Calculated properties

| Formula | Space group | System | Method | Remark | Result |
|---|---|---|---|---|---|
| hcp Ar | - | at 4 GPa | LDA | - | hole effective mass (harmonic mean over directions) 1.448 m₀ |
| AlIrF6 | R-3 | - | PBEsol | doubtful | hole effective mass (harmonic mean over directions) 8.819 m₀ |
| AuSrO2 | C2/m | uniaxial [010] strain of -0.5% | r2SCAN | doubtful | hole effective mass (harmonic mean over directions) 1.448 m₀ |
| CrBaO4 | I4_1/a | at 5 GPa | PBEsol | - | hole effective mass (harmonic mean over directions) 2.037 m₀ |
| PbFCl-type LaSF | - | +1% (001) biaxial strain | mBJ | - | hole effective mass (harmonic mean over directions) 1.242 m₀ |
| ZrAl2BaO6 | P4/mmm | - | PBEsol | - | hole effective mass (harmonic mean over directions) 2.029 m₀ |
| C6H3Cl3 | C2/c | -2.4% (001) biaxial strain, out-of-plane dimension fixed | r2SCAN+rVV10 | - | hole effective mass (harmonic mean over directions) 1.676 m₀; E_strained − E_unstrained 1.745 meV atom⁻¹; average in-plane stress (tensile positive) -0.903 GPa |
| InKBr3 | R3 | keeping the KInCl3 lattice | PBEsol | - | hole effective mass (harmonic mean over directions) 0.699 m₀ |
| β-V2Zn2O7 | C2/m | -4.5% (001) biaxial strain | PBEsol | doubtful: it relaxed to a cell whose proportions differ from the given one's by over 8% | hole effective mass (harmonic mean over directions) 1.348 m₀; E_strained − E_unstrained 23.91 meV atom⁻¹; average in-plane stress (tensile positive) -7.332 GPa |
| RhCuCs2F6 | Fm-3m | - | PBEsol | - | hole effective mass (harmonic mean over directions) 1.175 m₀; Hill shear modulus 11.16 GPa; polycrystalline Young's modulus (Hill) 31.75 GPa; elastic tensor component C11 69.83 GPa; elastic tensor component C12 66.69 GPa |
| POF | P2_1 | - | HSE06+D3(BJ) | doubtful | hole effective mass (harmonic mean over directions) 1.087 m₀ |
| Cd2Zn4S2TeSe3 | Cm | +2% uniaxial strain along [001] | r2SCAN | - | hole effective mass (harmonic mean over directions) 0.297 m₀; E_strained − E_unstrained 1.940 meV atom⁻¹; tension-positive uniaxial stress 1.360 GPa |